Calculated properties

Within HSEsol, TaScMg in I4mm, no. 107 (on the lattice of MgScZr) is found to have a density of states N(E) averaged over approximately E_F ± 0.2 eV of 0.596 states/eV per atom and a mean carrier speed at the Fermi energy of 4.438 10⁵ m/s.

Within LDA (VWN), FeCr2 in Fmmm, no. 69 is found to have a density of states N(E) averaged over approximately E_F ± 0.2 eV of 0.944 states/eV per atom, a mean carrier speed at the Fermi energy of 3.693 10⁵ m/s, a spin polarisation near the Fermi level of 5.70 % and a largest single-site spin moment (m_max) of 1.732 μ_B.